Simulation summary

When atomic Cl adsorbed on Al/Ni-terminated NiAl(110) precovered with 3.2 CH3CH(CH2)CH3 per nm² (simulation cell of 0.94 nm² in the surface plane) is calculated with rev-vdW-DF2, the shortest bond from adsorbate Cl to surface Al is 2.31 Å and the shortest bond from adsorbate Cl to surface Ni is 2.52 Å.